DFT results

DFT (PBEsol) predicts that rocksalt Al₀.₆₇Sc₀.₃₃N co-doped with 8.33% Si on the cation sublattice and 8.33% C on the anion sublattice (fully relaxed, single Al₂₈Sc₁₆Si₄C₄N₄₄ SQS) (remark: the same calculation in r2SCAN+rVV10 missed its lab check) has an energy relative to the wurtzite phase of 116.1 meV per formula unit. r2SCAN+rVV10 predicts that zinc blende Al0.75Sc0.25N with Ca on 2.08% of the cation sites and Si on 2.08% of the cation sites (stress-free, one quasi-random Al34Sc12SiCaN48 cell) (remark: not checked against measurements) has an energy relative to the wurtzite phase of 108.9 meV per formula unit. DFT (PBEsol) gives zinc blende ZnO doped with 8.33% Mn on the cation sites (fully relaxed, single Zn₄₄Mn₄O₄₈ SQS) (remark: not checked against measurements; a structure has almost no gap, so the k-mesh may be too coarse) an energy relative to the wurtzite phase of 10.6 meV per formula unit. DFT-LDA predicts that zinc blende ZnS with Ca on 4.17% of the cation sites (stress-free, one quasi-random Zn46Ca2S48 cell) (remark: not checked against measurements) has an energy relative to the wurtzite phase of -4.3 meV per formula unit. DFT (PBEsol) gives rock-salt AlN co-doped with 16.7 at.% Be and 16.7 at.% Ti (cation basis) (fully relaxed, single Al₃₂Be₈Ti₈N₄₈ SQS) (remark: the same calculation in r2SCAN+rVV10 missed its lab check) an energy relative to the wurtzite phase of 141.3 meV per formula unit. HSE06 on r2SCAN+rVV10 geometries gives Al₀.₇₅Sc₀.₂₅N in the flat-layer P6_3/mmc-type hexagonal structure (planarity imposed), with Ca on 8.33% and Ti on 8.33% of cation sites (fully relaxed, single Al₂₈Sc₁₂Ti₄Ca₄N₄₈ SQS) (remark: not checked against measurements) an energy relative to the wurtzite phase of 82.6 meV per formula unit. DFT-LDA predicts that Sr-Si codoped zincblende GaN with 4.17% and 4.17% of the cations replaced, respectively (fully relaxed, single Ga₄₄Sr₂Si₂N₄₈ SQS) (remark: not checked against measurements) has an energy relative to the wurtzite phase of 29.2 meV per formula unit. DFT (PBEsol) gives cubic rocksalt (B1) ZnO doped with aluminum on 12.5% of the cation sites, charge-balanced by vacancies on 6.25% of the cation sites (fully relaxed, single Zn₃₉Al₆O₄₈ SQS) (remark: the same calculation in r2SCAN+rVV10 missed its lab check) an energy relative to the wurtzite phase of 127.7 meV per formula unit. r2SCAN meta-GGA predicts that zinc blende ZnS doped with 8.33% Ca on the cation sites (fully relaxed, single Zn₄₄Ca₄S₄₈ SQS) (remark: not checked against measurements) has an energy relative to the wurtzite phase of -0.7 meV per formula unit. DFT-LDA gives Sr-Zr codoped zincblende GaN with 4.17% and 4.17% of the cations replaced, respectively (fully relaxed, single Ga₄₄Sr₂Zr₂N₄₈ SQS) (remark: not checked against measurements) an energy relative to the wurtzite phase of 33.7 meV per formula unit. r2SCAN+rVV10 predicts that layered hexagonal (held flat) Al0.67Sc0.33N with Si on 4.17% of the cation sites and C on 4.17% of the anion sites (stress-free, one quasi-random Al30Sc16Si2C2N46 cell) (remark: not checked against measurements) has an energy relative to the wurtzite phase of 112.2 meV per formula unit. HSE06 on r2SCAN+rVV10 geometries gives rock-salt ZnO co-doped with 16.7 at.% Li and 16.7 at.% Ga (cation basis) (fully relaxed, single Zn₃₂Li₈Ga₈O₄₈ SQS) (remark: the same calculation in r2SCAN+rVV10 missed its lab check) an energy relative to the wurtzite phase of 142.7 meV per formula unit.